{"compound": "intermetallic ScCoCuSn", "space_group": "F-43m", "system": "Au_Cu center, 1 in every 8 substituted", "method": "vdW-DF2", "DOS near EF (about ±0.4 eV) [states/eV per atom]": 0.841}
{"compound": "2×2×2 charge-density-wave TiSe2", "method": "rev-vdW-DF2", "DOS near EF (about ±0.4 eV) [states/eV per atom]": 0.367}
{"compound": "Y4AsP2", "space_group": "P2_1/m", "system": "Zr_Y center (next to 4 P), 1 in every 16 substituted", "method": "DFT (PBEsol)", "DOS near EF (about ±0.4 eV) [states/eV per atom]": 0.580}
{"compound": "intermetallic VMnRuZn", "space_group": "F-43m", "method": "DFT (PBEsol)", "remark": "doubtful", "DOS near EF (about ±0.4 eV) [states/eV per atom]": 0.709, "spin polarisation near the Fermi level [%]": -65.75, "maximum local spin moment [μB]": 2.269}